| compound | system | functional | remark | (+1/0) charge transition level above the VBM of 4H-SiC [eV] | +1/0 charge-transition level with respect to the 4H-SiC CBM, positive below it [eV] | ε(+1/0) − E_VBM, a-SiO2 [eV] | trap level (+1/0) below EC of a-SiO2 [eV] |
|---|---|---|---|---|---|---|---|
| interstitial H near the SiO2/4H-SiC interfaces on both polar faces | 1.6 Å into the amorphous SiO2 from interface 1, the Si face, (0001), of 4H-SiC against SiO2, bonded to 1 O at charge +1, bonded to 1 Si at charge -1 | DFT-HSE06 | one site in one model; one charge is only metastable; the H stays a proton, with its electrons on the stack's own atoms; this method missed its lab check | 3.28 | -0.14 | 5.52 | 1.95 |